DFT results

Si(100)-(2×1), with one Cl on each dimer atom, after replacing 6.8 Cl per nm² by F, 1.18 nm² cell by r²SCAN+rVV10 -> mean Bader charge (added F bonded to 1 Si) -0.87 e, mean F-Si bond length (added F bonded to 1 Si) 1.601 Å
Mo at the (20-21)[1-210] symmetric tilt grain boundary in hcp Ru, one solute atom per 0.72 nm² by RPBE (remark: only its sign in r2SCAN was checked against measurements) -> Rice-Wang change in the work of separation per solute atom (negative if embrittling) (solute left where the cleavage finds it) 0.19 eV
a-Ta2O5, reaction Ta-O + H2 → Ta-H + H-O of one molecule with one Ta-O bond, at one 2.02 Å bond picked as typical, with the attacked Ta bonded to 6 O, and the leaving O to 2 Ta at an angle of 167° to the bond by r²SCAN+rVV10 (remark: a learned potential made the glass; other bonds change too; reducing the cations instead may be far more favourable; the attacked bond doesn't fully break) -> zero-point correction to the reaction energy (from the free gas and the empty glass) 0.25 eV
reactant complex of the gas-phase oxidative addition Ru(CH3)Cp(CO) + Si2H6 → Ru(SiH3)2(CH3)Cp(CO), singlet by PBE0-D3(BJ)//ωB97X-D3(BJ) (remark: not checked against measurements) -> enthalpy at 298 K relative to the separated reactants -167.2 kJ/mol
a-InGaZnO (In:Ga:Zn = 1:3:6), Ga atom (neighbours O at 1.78, 1.85, 1.89 and 1.89 Å; nearest metal Zn at 3.06 Å; 3.43 Å from the defect) at an O vacancy holding one H (charge 0; as H on metal; the missing O was bonded to 2 Ga and 2 Zn; nearest metals Zn at 1.8 Å, Zn at 2.2 Å, Ga at 2.7 Å, Ga at 3.1 Å and Ga at 3.4 Å) by r²SCAN (remark: a learned potential made the glass; this form is never the stable one in HSE06) -> net s spin on the atom (in its PAW sphere) 0.003 electrons, net p spin on the atom (in its PAW sphere) 0.002 electrons, net d spin on the atom (in its PAW sphere) 0.001 electrons
atomic F adsorbed on Ge(111), with one H on each top Ge atom, coverage 0.80 per nm² by r²SCAN+rVV10 (remark: a self-trapped state could be lower; the gap nearly closes, so it's sensitive to the cell and method; at best metastable, as a reacted form is lower in r2SCAN+rVV10) -> nonlocal dispersion term of the adsorption energy -0.07 eV, zero-point energy change on adsorption 0.05 eV, highest harmonic wavenumber of the adsorbate 482 cm-1
amorphous MoO3, OH coverage 4.1 nm⁻² (native MoOx model), reaction Hf(NO3)4 → Hf(NO3)3* + NO3*, 1.46 nm² cell, gas at 10 Pa by transition-state theory on rev-vdW-DF2//r²SCAN+rVV10 (remark: this method missed its lab check on sticking probabilities; a higher saddle may lie on the way; an unconfirmed saddle; an upper limit; one patch of a glass that a learned potential made; other bonds change too; the product can fall back, so it assumes a further step that takes 1 s; with estimated vibrations) -> log10 of the net rate per site in s⁻¹, ignoring competing reactions (150 °C) -18.4, log10 of the net rate per site in s⁻¹, ignoring competing reactions (250 °C) -17.8, log10 of the net rate per site in s⁻¹, ignoring competing reactions (350 °C) -17.3, log10 of the net rate per site in s⁻¹, ignoring competing reactions (450 °C) -16.9
amorphous InGaZnO4 of low density (4.75 g/cm³), O atom (bonded to 2 In and 1 Ga at 1.90 to 2.14 Å), defect-free, quenched sample 5 by r²SCAN with semicore states (remark: such values missed their lab check; a learned potential made the glass) -> quadrupole coupling C_Q of ¹⁷O 3.17 MHz
wurtzite GaN (P63mc), B on Ga's site next to Mg on Ga's site, charge -1, C1 symmetry, local vibrational mode: the 7th highest of 8, in a phonon gap by r²SCAN (remark: its lab check passed, but had no case like this) -> harmonic wavenumber 461 cm-1, harmonic wavenumber (¹⁰B in place of ¹¹B at the defect's B) 466 cm-1
tetragonal TiAl3 (No. 139), O bound to the Al vacancy, the lowest of the inequivalent Al sites, O next to 2 Al and 2 Ti, including the vacancy's formation, O taken from O2 gas, removed Al referred to the pure element by PBEsol on rescaled r²SCAN geometries (remark: not checked against measurements) -> solution energy (without zero-point energy) -1.07 eV, solution energy (with zero-point energy from r2SCAN) -1.05 eV
the gas-phase dissociative electron attachment e⁻ + Sn(NH2)2 → Sn(NH2) + NH2⁻ by PBE0-D3(BJ)//ωB97X-D3(BJ) (remark: not checked against measurements) -> thermochemical threshold energy at 0 K 2.58 eV
clean Pt(111), MoCl5 adsorbed on a full inhibitor layer of 3-hexyne (bound by hexyne → C6H9* + ½ H2; 3.0 per nm²), less one molecule per cell,, 1.67 nm² cell by transition-state theory on optB88-vdW//r²SCAN+rVV10 (remark: not checked against measurements; with estimated vibrations) -> Arrhenius activation energy of molecular desorption (400 °C) 1.69 eV, log10 of the rate constant of molecular desorption in s⁻¹ (250 °C) 1.9, log10 of the rate constant of molecular desorption in s⁻¹ (400 °C) 5.5, log10 of the rate constant of molecular desorption in s⁻¹ (550 °C) 7.8